Simulation summary

According to HSE06+D3(BJ), an O dangling bond (backed by two Al) with added H near the interface of amorphous Al2O3 on monolayer WSe2 (1.3 Å into the amorphous Al2O3 from interface 1) (remark: one site in one model; the defect moves or rebonds away from this site; a lower structure may be missing; not checked against measurements) has a binding energy of H relative to the free atom (positive = bound), Fermi energy at the valence band edge of monolayer WSe2 of 3.75 eV, a ΔEb (positive if bound) vs. a free H atom, EF = (E_VBM + E_CBM)/2 of monolayer WSe2 of 2.88 eV and a binding energy of H relative to the free atom (positive = bound), Fermi energy at the conduction band edge of monolayer WSe2 of 2.00 eV.